- Ba2AgCu (Pmc21, orthorhombic): PBEsol electronic DOS in a window of about ±0.4 eV centered on the Fermi energy 0.692 states/eV per atom
- BaMn2Sn2 (I4/mmm): LDA electronic DOS in a window of about ±0.4 eV centered on the Fermi energy 0.611 states/eV per atom, largest single-site spin moment (m_max) 3.273 Bohr magnetons